According to r²SCAN+rVV10, a t-ZrO2 (101) slab in vacuum (P42/nmc, 6 cation layers) (indexed on a 3.6 × 3.6 × 5.2 Å cell, with 2 H2O taken up on each face, doped with 1 Ti for Zr per 45 Å² cell, dopants in the outermost cation layer) (remark: not checked against measurements) has a mean effective co-ordination number of titanium of 5.7, an average Ti–ligand distance in the first coordination shell of 1.957 angstrom, an avg. Ti partial charge (Bader) of 2.35 e and an average change in the vectors between bonded atoms far from any dopant of 0.00 angstrom. According to HSE06 on r²SCAN geometries, an O atom (bonded to 2 In and 2 Ga at 1.83 to 2.59 Å) in amorphous InGaZnO_x (In/Ga/Zn molar ratio 1/2/1) (quenched sample no. 5, free of defects) (remark: such values missed their lab check; a learned potential made the glass) has a nuclear quadrupole coupling constant C_Q of ¹⁷O of 3.44 MHz. According to DFT (r2SCAN), a S_i center in VSi2 (vanadium disilicide) (space group No. 180) (most favorable position, S surrounded by 4 Si and 4 V atoms) has a smallest ħω of the three localized S modes in a rigid host lattice of 40 meV, a S vibrational energy ħω (middle of three modes, frozen host lattice) of 41 meV and a highest of the three localised-mode energies of sulfur (frozen host) of 47 meV. According to LAK with a full core hole on r²SCAN geometries, an O atom (of a hydroxyl; neighbours Ga at 2.04 Å (which has 5 O), Zn at 2.17 Å (6 O), In at 2.36 Å (5 O); H at 0.972 Å; 0.97 Å from the defect) at interstitial H (charge +1; as a hydroxyl; nearest metals Ga at 2.5 Å, In at 2.5 Å, Ga at 2.8 Å, Zn at 2.9 Å and In at 2.9 Å) in amorphous In-Ga-Zn oxide (In:Ga:Zn = 2:1:3) (1 eV broadening, energy scale calibrated to ZnO's measured peak) (remark: such values missed their lab check; a learned potential made the glass) has an O K-edge XANES onset energy at σ = 0.25 Mb of 533.42 eV, an absorption-weighted mean photon energy ⟨E⟩ at the O K edge from 528 to 548 eV of 539.22 eV, a position of the 1st of 3 absorption peaks at the O K edge of 534.9 eV, an E_peak (O K-edge XAS, 2nd of 3 peaks) of 537.1 eV and a photon energy at the 3rd of 3 O K-edge absorption maxima of 540.6 eV. According to B3LYP-D4/C-PCM, the silicon nitride cluster model Si(NHSiH3)(OH)2-NHSiH3 in the second intermediate state of its NH3-facilitated Si–N hydrolysis in water (3 further explicit waters, etchant at 1 mol/L, associative path; at this point: adduct) has a length of the Si–N bond to the leaving group of 2.173 angstrom. At the r²SCAN-D4/SMD//B3LYP-D4 level, the aqueous cleavage of the Si-O bond of Si(OH)3-OAs(OH)2 (a cluster model of arsenic-doped oxide) by F⁻ with NH4⁺ (extra explicit H2O: 3, etchant: 1 mol/L, preassociated, mechanism: associative) (remark: this method missed its lab check) shows a relative Gibbs energy of the pre-reactive complex (25 °C, separated reactants as zero) of -3.7 kJ mol⁻¹, an activation free energy from the separated reactants to the first transition state (Si–F bond formation) at 25 °C of 32.4 kJ mol⁻¹, a ΔG of the adduct intermediate with respect to the separate reactants at 25 °C of 18.9 kJ mol⁻¹, a free energy of the second transition state (Si–O bond breaking) relative to the isolated reactants at 25 °C of 36.9 kJ mol⁻¹ and a relative free energy of the product complex (PC) at 25 °C, with the sum of the isolated reactants set to zero of 11.1 kJ mol⁻¹. At the DFT (r2SCAN) level, interstitial O near the a-HfO2/a-In3GaZn2O8 interface (0.8 Å deep in a-HfO2 from interface 2, coordination 3 Hf + 1 Zn (q = 0), 3 Hf + 1 Zn (q = -2)) (remark: one site in one model; the same calculation in HSE06 missed its lab check) shows a thermodynamic transition level ε(0/-2) relative to the valence band maximum of amorphous In3GaZn2O8 of 0.97 eV. According to DFT (PBEsol), randomly distributed substitutional Nb on Al sites in Al (aluminum) (space group No. 225) (12.0 defects per 100 lattice sites) has a root mean square deviation (RMSD) of atomic positions from the lattice sites of 0.08 angstrom and a greatest principal strain in any simulation cell with respect to the perfect crystal of equal volume, uncertain by ≤2 points of 0.9 %.